* Ta at the Σ5 (001) twist grain boundary in fcc Rh, 1.38 solute atoms per nm²: DFT-r2SCAN (remark: this method missed its lab check) ΔE_seg of the lowest-energy segregation site vs. the most stable bulk Rh site (negative = favourable) -0.19 eV